First-principles data

DFT (PBEsol) run on Cs2HgS in Fm-3m finished: lowest optical-branch frequency at the BZ center (negative for an imaginary mode) = 46.46 cm⁻¹, average high-frequency dielectric constant = 6.590, isotropically averaged refractive index n(λ → ∞) = 2.567, birefringence (n_e − n_o) = 0.000
PET-OMAD-S (machine-learned potential) run on TaSiC2 in P3m1 finished: lowest optical-branch frequency at the BZ center (negative for an imaginary mode) = 44.86 cm⁻¹
DFT-LDA run on ordered InP0.5As0.5 in P-4m2 finished: lowest optical-branch frequency at the BZ center (negative for an imaginary mode) = 56.42 cm⁻¹
PET-OMat-S (machine-learned potential) run on TaCr5N6 in P-6m2 finished: lowest optical-branch frequency at the BZ center (negative for an imaginary mode) = 73.20 cm⁻¹
DFT (PBE) run on LiNaTa2O6 in P4/mmm finished: lowest optical-branch frequency at the BZ center (negative for an imaginary mode) = -208.8 cm⁻¹, average high-frequency dielectric constant = 5.224, isotropically averaged refractive index n(λ → ∞) = 2.286, birefringence (n_e − n_o) = 0.002
DFT (PBE) run on K2NaCl3 in P-3m1, +2.4% biaxial strain in the (0001) plane finished: lowest optical-branch frequency at the BZ center (negative for an imaginary mode) = 68.80 cm⁻¹, average high-frequency dielectric constant = 2.340, isotropically averaged refractive index n(λ → ∞) = 1.530, birefringence (n_e − n_o) = 0.000
DFT (PBE) run on hexagonal close-packed rhenium finished: lowest optical-branch frequency at the BZ center (negative for an imaginary mode) = 69.84 cm⁻¹
MACE-MPA-0 (machine-learned potential) run on La4P2Se3 in P-6m2 finished: lowest optical-branch frequency at the BZ center (negative for an imaginary mode) = -71.06 cm⁻¹